First-principles data

When SrMgGa4 (P-6m2) is calculated with r²SCAN+D3(BJ), the density of states within about 0.2 eV of the Fermi level is 0.237 states/eV per atom.